Simulation summary

According to DFT (r2SCAN), GaNi3Sc4 (space group R-3m) has a L* (CIELAB colour) of 67, a colour parameter a* of 3, a color parameter b* of -7 and a C* (CIELAB color) of 7. At the r²SCAN+rVV10 level, C10H13Cl3CoN4 (space group Cc) shows an average net Bader charge per Co atom of 1.17 e, an average net Bader charge per C atom of 0.31 e, an average net Bader charge per N atom of -1.33 e, an average net Bader charge per H atom of 0.24 e and an average net Bader charge per Cl atom of -0.69 e. According to DFT (r2SCAN), tin-119 Mössbauer spectra of SnInRh2 (space group P4/mmm) has a Sn Mössbauer isomer shift with respect to CaSnO3 or SnO2 of 1.44 mm/s, a Sn quadrupole splitting of 0.29 mm/s, a principal component of the electric field gradient at the tin site of -3.50 ×10²¹ V/m² and an EFG asymmetry (Sn) of 0.00. At the DFT (r2SCAN) level, Mg2La6Ca (space group C2/m) shows a g(E_F) of 0.88 per eV per atom.